Compound & System & Functional & Remark & Result \\
\hline
monolayer H-MoTe2 on a polar monolayer of CuGaP2Se6 & √3×√3 on 1×1 cells, rotated by 30°, the polar layer strained to fit, the polar layer's dipole towards H-MoTe2, which lies on its side with the Cu & rev-vdW-DF2 & not checked against measurements; the polarity is only the starting one, as the polar layer doesn't keep both & valence band offset (H-MoTe2's edge minus the polar layer's) -0.058 eV; valence band edge of H-MoTe2 relative to the vacuum below the polar layer -5.060 eV; conduction band offset (H-MoTe2's edge minus the polar layer's) 0.463 eV; conduction band edge of H-MoTe2 relative to the vacuum below the polar layer -3.900 eV \\
monolayer H-WTe2 on a polar monolayer of α-In2Se3-type Ga2S3 & 1×1 on 1×1 cells, the polar layer strained to fit, the polar layer's dipole towards H-WTe2, which lies on its fourfold side & rev-vdW-DF2 & not checked against measurements & valence band offset (H-WTe2's edge minus the polar layer's) 0.393 eV; valence band edge of H-WTe2 relative to the vacuum below the polar layer -6.398 eV; conduction band offset (H-WTe2's edge minus the polar layer's) -0.085 eV; conduction band edge of H-WTe2 relative to the vacuum below the polar layer -5.256 eV \\
HfSe$_{2}$/In$_{2}$Te$_{3}$ heterobilayer with polar α-In$_{2}$Se$_{3}$-type In$_{2}$Te$_{3}$ & (2×2)/(√3×√3)R30° supercell, polar layer strained to match, polarization pointing away from HfSe$_{2}$ on its octahedral side & HSE06 on r2SCAN+rVV10 geometries & not checked against measurements & E$_{v}$(HfSe$_{2}$) − E$_{v}$(polar layer) -0.086 eV; vacuum-aligned VBM of HfSe$_{2}$ (vacuum taken below the polar layer) -5.054 eV; conduction band offset of HfSe$_{2}$ relative to the polar layer -0.154 eV; E$_{C}$ of HfSe$_{2}$ relative to E$_{vac}$ on the polar-layer side of the stack -3.784 eV \\